DFT results

Task: estimate the PBEsol result for orthorhombic Sn2Ir2Ba(010) surface (Fddd, No. 70) (8.6 Å slab).
Answer: work function 3.69 eV

Task: estimate the PBEsol result for monoclinic RuSbAs(010) surface (P2_1/c, No. 14) (9.6 Å slab).
Answer: work function 4.77 eV